First-principles data

Calculations on AsBi2Mg4O12P (Amm2) (at a pressure of 6 GPa) with r²SCAN yield a relative volume change of -5.650 %.
Calculations on MgYNiCu (F-43m) with LDA yield a V/N of 16.3 Å³ per atom.
With rigid-ion Morse (force field), we obtain for CaO4Zn3 (P-4m2) an elastic stiffness constant C11 of 182.6 GPa, an elastic stiffness constant C12 of 75.27 GPa, an elastic stiffness constant C13 of 121.5 GPa, an elastic stiffness constant C33 of 144.0 GPa and an elastic stiffness constant C44 of -8.40 GPa.
With r²SCAN, we obtain for Zn5S2Se3 (Imm2) (+1.2% uniaxial strain along [010]) a V/N of 21.5 Å³ per atom.